With r²SCAN+rVV10//rev-vdW-DF2, we obtain for N2O on Cl-precovered Ir(111) (7.8 Cl/nm²) (surface cell area 1.03 nm²) (remark: the same calculation in rev-vdW-DF2 missed its lab check on clean surfaces; the search may have missed a lower arrangement of the layer; it binds differently on the clean surface) a change in adsorption energy relative to the clean surface (positive = weaker binding) of 0.52 eV.
With HSE06 on r²SCAN geometries, we obtain for an O atom (bonded to 4 In; 2.93 Å from the defect) at interstitial H (charge -1; as H on metal; nearest metals Zn at 1.9 Å, In at 1.9 Å, In at 2.1 Å, In at 3.1 Å and In at 3.2 Å) in non-crystalline In–Ga–Zn oxide with [In]:[Ga]:[Zn] = 3:1:1 (remark: such values missed their lab check; a learned potential made the glass; usually not the lowest form at this charge; includes a lasting rearrangement of the glass) a ¹⁷O quadrupole coupling C_Q (eQV_zz/h) of 2.53 MHz.